First-principles data

compound; symmetry; case; theory; WF [eV]
(111)-oriented tetragonal Ba₃Sn₂ surface; P4/mbm; -; r2SCAN+rVV10; 2.54
(103)-oriented tetragonal BaSc₂O₂ surface; I4/mmm; -; r2SCAN+rVV10; 2.77
(101̄0)-oriented Ti₃GaC₂ MAX phase surface; -; -; DFT (r2SCAN); 3.86
Hg8In; C2/m; (13-1) surface; r2SCAN+rVV10; 4.37